Simulation summary

Compound  Space group  System  Method  Remark  Result
ZnO  -  sheet, +3% biaxial strain in its plane  MACE-MPA-0 (machine-learned potential)  -  E(ε) − E(0) 32.70 meV per atom; mean in-plane 2D stress (positive = tensile) 3.889 N/m
ordered In0.25Ga0.75As0.5Sb0.5  P3m1, #156  (0001)-plane biaxial strain: +2.4%, cell clamped out of plane  PET-MAD-S 1.6 (machine-learned potential)  -  E(ε) − E(0) 11.54 meV per atom; ⟨σ∥⟩ (tension positive) 2.692 GPa
Ge2Ni2Th  I4/mmm, #139  +0.75% (001) biaxial strain  SevenNet-l3i5 (machine-learned potential)  -  E(ε) − E(0) 0.936 meV per atom; ⟨σ∥⟩ (tension positive) 1.173 GPa
S2TeZn3  I-4m2, #119  -1.5% (001) biaxial strain  DFT-PBE  -  E(ε) − E(0) 2.613 meV per atom; ⟨σ∥⟩ (tension positive) -1.230 GPa
WS3  Imma  +2% biaxial strain in the (010) plane  PET-OMat-S (machine-learned potential)  -  E(ε) − E(0) 10.10 meV per atom; ⟨σ∥⟩ (tension positive) 3.745 GPa
ZrTi3Si8  Amm2  -0.75% uniaxial strain along [100]  DFT-r2SCAN  -  E(ε) − E(0) 0.734 meV per atom; uniaxial stress (tension positive) -2.095 GPa
CdPbS2  Cm, #8  under uniaxial strain of -2.25% in the [001] direction  PET-OMat-S (machine-learned potential)  -  E(ε) − E(0) 2.180 meV per atom; uniaxial stress (tension positive) -1.320 GPa
Cu2O  Pn-3m  +1% biaxial strain in the (111) plane  PBE+D3(BJ)  doubtful: it includes the strain energy of another functional's geometry  E(ε) − E(0) 0.494 meV per atom